Formula, Symmetry, Case, Method, Remark, Result
FeB-type hafnium monosilicide, -, -, DFT-PBE, -, "near-Fermi-level density of states (DOS, window half-width ≈ 0.2 eV) 0.217 states/eV per atom"
NiAl3 (nickel trialuminide), #166, "(11-20)-oriented surface, d_slab = 8.6 Å", DFT-PBEsol, -, "near-Fermi-level density of states (DOS, window half-width ≈ 0.2 eV) 0.442 states/eV per atom"
MnPSe3 (manganese phosphorus triselenide), #12, "nanosheet, 1 ML", DFT (LDA), -, "near-Fermi-level density of states (DOS, window half-width ≈ 0.2 eV) 0.425 states/eV per atom; spin polarisation of the electronic states near the Fermi level 52.18 %; largest on-site spin moment 3.952 μ_B"
N2NbZr, #187, -, DFT-PBE, -, "near-Fermi-level density of states (DOS, window half-width ≈ 0.2 eV) 0.394 states/eV per atom; avg. Fermi velocity v_F 4.174 10⁵ m/s"
rutile VO2, P42/mnm, -, DFT (LDA), -, "near-Fermi-level density of states (DOS, window half-width ≈ 0.2 eV) 0.573 states/eV per atom; spin polarisation of the electronic states near the Fermi level 65.19 %; largest on-site spin moment 0.914 μ_B"
Ir4Pd, #12, "(100)-oriented surface, d_slab = 11.9 Å", DFT-r2SCAN, -, "near-Fermi-level density of states (DOS, window half-width ≈ 0.2 eV) 1.121 states/eV per atom"
Ca2N (dicalcium nitride), #166, "(11-20)-oriented surface, d_slab = 3.6 Å", DFT-PBEsol, -, "near-Fermi-level density of states (DOS, window half-width ≈ 0.2 eV) 0.390 states/eV per atom"
CuO (copper(II) oxide), #131, -, PBE+D3(BJ), -, "near-Fermi-level density of states (DOS, window half-width ≈ 0.2 eV) 0.563 states/eV per atom; avg. Fermi velocity v_F 2.926 10⁵ m/s"
ZrTiSi2, Pmn21, "(010) surface, 20.1 Å film", DFT-PBE, -, "near-Fermi-level density of states (DOS, window half-width ≈ 0.2 eV) 0.480 states/eV per atom"
Ti5VN6, C2/m, "(100) surface, 18.8 Å film", DFT-PBEsol, -, "near-Fermi-level density of states (DOS, window half-width ≈ 0.2 eV) 0.454 states/eV per atom"
MoNbS4, #51, "nanosheet, N = 2 layers", PBE+D2, -, "near-Fermi-level density of states (DOS, window half-width ≈ 0.2 eV) 0.502 states/eV per atom"
TiTaC, Imma, "(110) surface, 6.5 Å film", DFT-PBEsol, -, "near-Fermi-level density of states (DOS, window half-width ≈ 0.2 eV) 0.643 states/eV per atom"
AlCu, C2/m, "(100) surface, 3.8 Å film", DFT-PBEsol, -, "near-Fermi-level density of states (DOS, window half-width ≈ 0.2 eV) 0.514 states/eV per atom"
IrSn4, #68, "(110)-oriented surface, d_slab = 8.4 Å", DFT-PBE, -, "near-Fermi-level density of states (DOS, window half-width ≈ 0.2 eV) 0.475 states/eV per atom"
FeCu3, P4/mmm, "(110) surface, 7.2 Å film", DFT-PBE, -, "near-Fermi-level density of states (DOS, window half-width ≈ 0.2 eV) 0.626 states/eV per atom; spin polarisation of the electronic states near the Fermi level -54.57 %; largest on-site spin moment 2.905 μ_B"
CoGePtSi, #26, "(010)-oriented surface, d_slab = 18.1 Å", DFT-r2SCAN, -, "near-Fermi-level density of states (DOS, window half-width ≈ 0.2 eV) 0.290 states/eV per atom"
AlAu, -, "slab model of the (100) surface, thickness ≈ 13 Å, Pb substituted for the outermost Al", DFT-r2SCAN, doubtful, "near-Fermi-level density of states (DOS, window half-width ≈ 0.2 eV) 0.329 states/eV per atom"
ordered TaAs0.5P0.5, #187, "(11-20)-oriented surface, d_slab = 6.6 Å", DFT-PBEsol, doubtful, "near-Fermi-level density of states (DOS, window half-width ≈ 0.2 eV) 0.253 states/eV per atom"
Ge2LaTi, #63, -, DFT-PBE, -, "near-Fermi-level density of states (DOS, window half-width ≈ 0.2 eV) 0.638 states/eV per atom"
omega-Zr, P6/mmm, -, DFT (LDA), -, "near-Fermi-level density of states (DOS, window half-width ≈ 0.2 eV) 1.007 states/eV per atom; avg. Fermi velocity v_F 3.168 10⁵ m/s"
NbMo, I41/amd, -, optB88-vdW, -, "near-Fermi-level density of states (DOS, window half-width ≈ 0.2 eV) 0.594 states/eV per atom"
InPdSn, #156, "(11-20)-oriented surface, d_slab = 6.8 Å", DFT-PBE, doubtful, "near-Fermi-level density of states (DOS, window half-width ≈ 0.2 eV) 0.483 states/eV per atom"
α-calcium digermanide, -, "(10-10)-oriented surface, d_slab = 13.8 Å", DFT-PBEsol, -, "near-Fermi-level density of states (DOS, window half-width ≈ 0.2 eV) 0.197 states/eV per atom"
3R-niobium disulphide, -, "nanosheet, N = 2 layers", rev-vdW-DF2, -, "near-Fermi-level density of states (DOS, window half-width ≈ 0.2 eV) 0.856 states/eV per atom"
Cu, Fm-3m, "(311) surface, 14.0 Å film", DFT-r2SCAN, -, "near-Fermi-level density of states (DOS, window half-width ≈ 0.2 eV) 0.307 states/eV per atom"
ordered Ta0.5Nb0.5C, #187, "(11-20)-oriented surface, d_slab = 7.6 Å", DFT-PBEsol, -, "near-Fermi-level density of states (DOS, window half-width ≈ 0.2 eV) 0.371 states/eV per atom"
AgNi, #166, "(10-10)-oriented surface, d_slab = 4.7 Å", DFT-PBEsol, -, "near-Fermi-level density of states (DOS, window half-width ≈ 0.2 eV) 1.388 states/eV per atom"
α-bismuth, -, "(10-11)-oriented surface, d_slab = 7.5 Å", optB86b-vdW, doubtful, "near-Fermi-level density of states (DOS, window half-width ≈ 0.2 eV) 0.199 states/eV per atom"
CN3Zr4, #12, "(010)-oriented surface, d_slab = 4.8 Å", DFT-PBE, -, "near-Fermi-level density of states (DOS, window half-width ≈ 0.2 eV) 0.645 states/eV per atom"
AgCuIn4, #97, "(100)-oriented surface, d_slab = 13.7 Å", DFT-r2SCAN, -, "near-Fermi-level density of states (DOS, window half-width ≈ 0.2 eV) 0.423 states/eV per atom"
CrSb2, Pnnm, "(001) surface, 6.3 Å film", DFT-PBEsol, not the ground state, "near-Fermi-level density of states (DOS, window half-width ≈ 0.2 eV) 0.584 states/eV per atom; spin polarisation of the electronic states near the Fermi level 0.58 %; largest on-site spin moment 3.410 μ_B"
CrN2Ti, #123, -, DFT-PBE, -, "near-Fermi-level density of states (DOS, window half-width ≈ 0.2 eV) 0.331 states/eV per atom; avg. Fermi velocity v_F 5.636 10⁵ m/s; spin polarisation of the electronic states near the Fermi level -11.05 %; largest on-site spin moment 2.312 μ_B"